Simulation summary

With r²SCAN, we obtain for an O atom (bonded to 1 In and 2 Ga; 3.17 Å from the defect) at an O vacancy holding one H (charge -1; as H on metal; the missing O was bonded to 2 In and 1 Ga; nearest metals Ga at 1.7 Å, In at 1.8 Å, In at 2.2 Å, Ga at 3.3 Å and Zn at 3.5 Å) in amorphous InGaZnO4 (cooled at 3 K/ps) (remark: not checked against measurements; a learned potential made the glass; it may ionize in a larger cell; metals trap two of the electrons, and in HSE06 such forms are almost never as stable as charge +1; without the cell's charged background, about 0.2 eV higher per unit of positive charge; with the core hole its sign may differ) an initial-state contribution to the O 1s binding energy shift from the average over O atoms in the defect-free film of 0.09 eV and a change in the atom's initial-state O 1s binding energy on introducing the defect of -0.03 eV.